{"formula": "GaBiS3", "sg": "P21/m", "xc": "DFT-r2SCAN", "lowest optical phonon frequency at Γ (imaginary shown as negative) [1/cm]": 37.87, "directionally averaged lattice thermal conductivity κ_L at 300 K [W/mK]": 3.138, "Tr(κ_L)/3 at 300 K with zero isotopic mass variance [W/mK]": 3.150}
{"formula": "Ga2In4N5As", "sg": "P3m1", "xc": "PET-OMat-S (machine-learned potential)", "lowest optical phonon frequency at Γ (imaginary shown as negative) [1/cm]": 34.26}
{"formula": "ordered Cd0.6Zn0.4Se0.8Te0.2", "sg": "Cm", "case": "under 2 GPa pressure", "xc": "DFT-r2SCAN", "lowest optical phonon frequency at Γ (imaginary shown as negative) [1/cm]": 33.99}
{"formula": "CdCu4Sc", "sg": "F-43m", "case": "biaxial ε_∥ = -1.2%, (110) plane", "xc": "DFT-PBEsol", "lowest optical phonon frequency at Γ (imaginary shown as negative) [1/cm]": 111.3}